DFT results

Mg3Y3ZnSi2 (P-62m) by PBEsol => elastic constant C33 121.2 GPa, elastic constant C44 74.15 GPa, Poisson's ratio (Voigt–Reuss–Hill average) 0.199, longitudinal acoustic velocity (polycrystalline average) 5.979 km s⁻¹, transverse wave speed c_T in a polycrystalline solid 3.664 km s⁻¹, elastic Debye temperature θ_D 436.6 K
Ge3 Pb1 (#115) by PBEsol => elastic constant C33 78.51 GPa, elastic constant C44 37.11 GPa, Poisson's ratio (Voigt–Reuss–Hill average) 0.269, longitudinal acoustic velocity (polycrystalline average) 3.708 km s⁻¹, transverse wave speed c_T in a polycrystalline solid 2.085 km s⁻¹, elastic Debye temperature θ_D 230.3 K
La1 Ru2 Si2 Sr1 (#99) by HSE06 => elastic constant C33 20.57 GPa, elastic constant C44 28.43 GPa, Poisson's ratio (Voigt–Reuss–Hill average) 0.169, longitudinal acoustic velocity (polycrystalline average) 4.000 km s⁻¹, transverse wave speed c_T in a polycrystalline solid 2.524 km s⁻¹, elastic Debye temperature θ_D 291.8 K
B3 Rh2 (#194) by PBEsol => elastic constant C33 592.6 GPa, elastic constant C44 132.8 GPa, Poisson's ratio (Voigt–Reuss–Hill average) 0.353, longitudinal acoustic velocity (polycrystalline average) 6.950 km s⁻¹, transverse wave speed c_T in a polycrystalline solid 3.317 km s⁻¹, elastic Debye temperature θ_D 522.6 K
Bi2 Ge1 Sb2 Te7 (#164) by rVV10 => elastic constant C33 47.31 GPa, elastic constant C44 29.07 GPa, Poisson's ratio (Voigt–Reuss–Hill average) 0.244
Bi4 Br2 Ca1 O6 (#139) by rVV10 => elastic constant C33 39.43 GPa, elastic constant C44 20.31 GPa, Poisson's ratio (Voigt–Reuss–Hill average) 0.255
Ba1 F1 In1 Te2 (#123) by PBEsol => elastic constant C33 91.48 GPa, elastic constant C44 17.61 GPa, Poisson's ratio (Voigt–Reuss–Hill average) 0.329, longitudinal acoustic velocity (polycrystalline average) 3.440 km s⁻¹, transverse wave speed c_T in a polycrystalline solid 1.736 km s⁻¹, elastic Debye temperature θ_D 187.9 K
Ba2 S5 Zr2 (#123) by r²SCAN => elastic constant C33 70.61 GPa, elastic constant C44 22.09 GPa, Poisson's ratio (Voigt–Reuss–Hill average) 0.282, longitudinal acoustic velocity (polycrystalline average) 4.897 km s⁻¹, transverse wave speed c_T in a polycrystalline solid 2.698 km s⁻¹, elastic Debye temperature θ_D 302.7 K
Ni5GaP (P4/mmm) by PBEsol => elastic constant C33 324.2 GPa, elastic constant C44 111.3 GPa, Poisson's ratio (Voigt–Reuss–Hill average) 0.296, longitudinal acoustic velocity (polycrystalline average) 6.418 km s⁻¹, transverse wave speed c_T in a polycrystalline solid 3.452 km s⁻¹, elastic Debye temperature θ_D 513.4 K
TaNi3 (P63/mmc) by PBEsol => elastic constant C33 424.5 GPa, elastic constant C44 74.54 GPa, Poisson's ratio (Voigt–Reuss–Hill average) 0.313, longitudinal acoustic velocity (polycrystalline average) 5.572 km s⁻¹, transverse wave speed c_T in a polycrystalline solid 2.908 km s⁻¹, elastic Debye temperature θ_D 424.5 K
ordered Zr1.5Ti0.5CSn (#156) by r²SCAN => elastic constant C33 254.5 GPa, elastic constant C44 94.68 GPa, Poisson's ratio (Voigt–Reuss–Hill average) 0.232, longitudinal acoustic velocity (polycrystalline average) 6.046 km s⁻¹, transverse wave speed c_T in a polycrystalline solid 3.571 km s⁻¹, elastic Debye temperature θ_D 455.6 K
Be1 O2 Zn1 (#122) by PBEsol => elastic constant C33 208.9 GPa, elastic constant C44 119.6 GPa, Poisson's ratio (Voigt–Reuss–Hill average) 0.296, longitudinal acoustic velocity (polycrystalline average) 7.667 km s⁻¹, transverse wave speed c_T in a polycrystalline solid 4.125 km s⁻¹, elastic Debye temperature θ_D 659.2 K
Ga3 Mn1 Ni2 (#123) by r²SCAN (remark: not the ground state) => elastic constant C33 158.6 GPa, elastic constant C44 89.06 GPa, maximum local spin moment 3.387 μB, Poisson's ratio (Voigt–Reuss–Hill average) 0.339, longitudinal acoustic velocity (polycrystalline average) 4.882 km s⁻¹, transverse wave speed c_T in a polycrystalline solid 2.410 km s⁻¹
In2 Mo1 O6 (#121) by PBEsol => elastic constant C33 235.2 GPa, elastic constant C44 42.74 GPa, Poisson's ratio (Voigt–Reuss–Hill average) 0.355, longitudinal acoustic velocity (polycrystalline average) 5.866 km s⁻¹, transverse wave speed c_T in a polycrystalline solid 2.778 km s⁻¹, elastic Debye temperature θ_D 397.0 K
V3MoC4 (P4/mmm), on the lattice of V3CrC4 by PBEsol => elastic constant C33 917.6 GPa, elastic constant C44 197.3 GPa, Poisson's ratio (Voigt–Reuss–Hill average) 0.254, longitudinal acoustic velocity (polycrystalline average) 10.37 km s⁻¹, transverse wave speed c_T in a polycrystalline solid 5.954 km s⁻¹, elastic Debye temperature θ_D 961.7 K
MgSnF6 (R-3) by r²SCAN => elastic constant C33 93.13 GPa, elastic constant C44 49.57 GPa, longitudinal acoustic velocity (polycrystalline average) 4.061 km s⁻¹, transverse wave speed c_T in a polycrystalline solid 2.801 km s⁻¹, elastic Debye temperature θ_D 384.2 K